monoclinic Ta2AlLuO8 (P2/m) / RS-DDH / calculated E_g 4.44 eV
tetragonal Ga3RuMn2 (P4/mmm) / DFT (PBEsol) (remark: doubtful: it relaxed to a cell whose proportions differ from the given one's by over 8%) / calculated E_g 0.00 eV
InAl5Sb6 (P3m1) / DFT (r2SCAN) / calculated E_g 0.98 eV
MgCd4SeTe4 (R3m) / hybrid DFT (HSE06) / calculated E_g 1.36 eV
orthorhombic Sc2S2Se (Immm), -1% uniaxial deformation along [001] / TASK / calculated E_g 2.12 eV
tetragonal Cd2Al2Ba (I4/mmm) / hybrid DFT (HSE06) / calculated E_g 0.00 eV
LiYPdGe (F-43m) / GW (G0W0 from r²SCAN) / calculated E_g 0.78 eV
hexagonal AlZr4C2As (P-6m2) / hybrid DFT (HSE06) / calculated E_g 0.00 eV
orthorhombic AlZn2Cd3 (Cmmm) / PBEsol+D3(BJ) / calculated E_g 0.00 eV
cubic InRhTiMg (F-43m), lattice fixed to that of MgTiRhAl / SCAN / calculated E_g 0.81 eV
cubic Cu3SbTe4 (P-43m) / optPBE-vdW / calculated E_g 0.00 eV
tetragonal CdAg2I4 (I-42m) / vdW-DF-cx / calculated E_g 1.68 eV
PbCdSn2S4 (P2/m) / LAK (remark: doubtful: the gap is so narrow that the bands may be crossed or inverted) / calculated E_g 0.12 eV
monoclinic ZnAuCsTeSe (C2/m) / DSH / calculated E_g 3.38 eV
trigonal CdAgLaSb2 (P3m1), under 3 GPa pressure / AM05 / calculated E_g 0.15 eV
Pd3NiZn2 (P4/mmm) / hybrid DFT (HSE06) / calculated E_g 0.00 eV
Hg4S3Te (Pmn21) / HISS+SOC / calculated E_g 0.62 eV
hexagonal IrBa2 (P63mc) / DFT (r2SCAN) / calculated E_g 0.00 eV
monoclinic Al2Se5 (C2/m), -2% uniaxial deformation along [010] / HSE06+D3(BJ) (remark: doubtful: the k-points may have missed a band edge, or a crossing of bands) / calculated E_g 2.12 eV
rhombohedral GaCuNiLa (R3m) / hybrid DFT (HSE06) / calculated E_g 0.00 eV
monoclinic Ga2Te2BrI (Cm), lattice fixed to that of Al2Te2BrI / HSE06+D3 / calculated E_g 1.88 eV
orthorhombic Sn3ZnO4 (Pmm2) / GW (G0W0 from r²SCAN) / calculated E_g 1.13 eV
Pb4S3Se (Pmmn) / DFT (LDA) / calculated E_g 1.04 eV
tetragonal TiSiC2 (P-4m2), +1.6% uniaxial deformation along [100] / hybrid DFT (HSE06) / calculated E_g 1.72 eV